DFT results

When V_O with added N near the a-SiO2/a-InGaZnO4 interface (1.2 angstroms inside the InGaZnO4 (amorphous) from interface 2) is calculated with HISS (remark: one site in one model; the defect moves or rebonds away from this site; an unsure charge correction; the same calculation in HSE06 missed its lab check), the transition level above valence band of amorphous InGaZnO4 (+4/-1) is 2.30 eV.